First-principles data

Within r²SCAN, Mg5PdAu2Sn2 (P4/mbm) is found to have a d_NN(Mg–Au) of 2.71 Å, a d_NN(Mg–Pd) of 2.73 Å and a d_NN(Au–Sn) of 2.86 Å. YMnRhGe2 (I-4m2, No. 119) was studied in r²SCAN, where its mean Bader charge on yttrium atoms equals 1.71 e, its mean Bader charge on manganese atoms equals 0.61 e, its mean Bader charge on rhodium atoms equals -0.88 e and its mean Bader charge on germanium atoms equals -0.72 e. Within r²SCAN, BiScGeO5 (C2/c, No. 15) is found to have a volume per atom of 13.3 Å³ per atom. Y4InAsTe2 (P2/m, No. 10) was studied in r2SCAN+rVV10, where its 4d-projected local density of states at the Fermi level per eV per yttrium atom equals 0.34, its 5s-projected local density of states at the Fermi level per eV per indium atom equals 0.002, its 5p-projected local density of states at the Fermi level per eV per indium atom equals 0.37, its 4s-projected local density of states at the Fermi level per eV per arsenic atom equals 0.001, its 4p-projected local density of states at the Fermi level per eV per arsenic atom equals 0.042 and its 5s-projected local density of states at the Fermi level per eV per tellurium atom equals 0.002. Within r²SCAN, LaCe3Pr2N6 (C2/m, No. 12) is found to have a 5d-projected local density of states at the Fermi level per eV per lanthanum atom of 0.35, a 4f-projected local density of states at the Fermi level per eV per lanthanum atom of 0.037, a 5d-projected local density of states at the Fermi level per eV per cerium atom of 0.16, a 4f-projected local density of states at the Fermi level per eV per cerium atom of 1.50, a 5d-projected local density of states at the Fermi level per eV per praseodymium atom of 0.39 and a 2p-projected local density of states at the Fermi level per eV per nitrogen atom of 0.035. ZrNbPd14 (P4/mmm, No. 123) was studied in r²SCAN, where its 4d-projected local density of states at the Fermi level per eV per zirconium atom equals 0.42, its 4d-projected local density of states at the Fermi level per eV per niobium atom equals 1.02 and its 4d-projected local density of states at the Fermi level per eV per palladium atom equals 0.72. Within r²SCAN, Ag2Zn3 (C2/m) is found to have a stiffness coefficient c44 of 57.4 GPa, a stiffness coefficient c55 of 47.1 GPa, a stiffness coefficient c66 of 64.4 GPa, a stiffness coefficient c15 of 26.1 GPa, a stiffness coefficient c25 of 5.1 GPa and a stiffness coefficient c35 of -30.7 GPa. Within r²SCAN, Y2NiAl3 (P6_3/mmc, No. 194) is found to have a (ρλ)_max (worst transport axis) of 18.2 ×10⁻¹⁶ Ω m². Rb2KThF8 (I-4m2, No. 119) was studied in r²SCAN, where its heat of formation equals -3.35 eV per atom. SrLuCuTe3 (Cmcm, No. 63) was studied in r2SCAN+rVV10, where its electron m* (∥ a) equals 0.25 m0, its electron m* (∥ b) equals 0.89 m0 and its effective mass of electrons along the crystallographic c axis equals 0.91 m0. Within r2SCAN+U, Cu2FeGaO4 (P-3m1, No. 164) is found to have a band gap pressure coefficient of -6.2 meV/GPa, a calculated bandgap volume deformation potential α_V of 0.97 eV, a calculated logarithmic volume derivative of the minimum direct bandgap of 0.76 eV, a d ln M/d ln V of 0.06 and an incompressibility K of 157 GPa. Within r2SCAN+rVV10, K2AgPbCl5 (Cmc2_1, No. 36) is found to have an average atomic basin volume of potassium from Bader analysis of 20.9 Å^3, an average atomic basin volume of silver from Bader analysis of 22.6 Å^3, an average atomic basin volume of lead from Bader analysis of 24.0 Å^3 and an average atomic basin volume of chlorine from Bader analysis of 31.7 Å^3.